Calculated properties

formula  symmetry  functional  real relative permittivity (n² − k²) at 633 nm  imaginary dielectric function ε$_2$(633 nm)
Ca$_2$RhPt$_4$Ge$_3$  P$\bar{4}$m2, no. 115  DFT (r2SCAN)  -7.5  18